Calculations on intact adsorbed HNEt2 on clean Ir(111) surface (coverage 0.98 × 10¹⁴ cm⁻²) with r²SCAN on r²SCAN+rVV10 geometries yield a Φ_(surface+adsorbate) of 4.14 eV.

With r²SCAN on r²SCAN+rVV10 geometries, we obtain for reacted Sn(NMe2)4 (split into C6H18N3Sn (on Ni and Si) and C2H6N (on Si)) on bare (010) surface of NiSi (space group Pnma, b < a and b < c) (coverage 0.44 × 10¹⁴ cm⁻²) (remark: the thin slab distorts; the surface is metastable, as it has a lower form; other products may be lower) a Φ_(surface+adsorbate) of 3.79 eV.

With r²SCAN on r²SCAN+rVV10 geometries, we obtain for reacted SiHCl3 (split into Cl2HSi (on Al) and Cl (on Al)) on clean Al(111) surface (coverage 0.91 × 10¹⁴ cm⁻²) (remark: other products may be lower) a Φ_(surface+adsorbate) of 4.73 eV.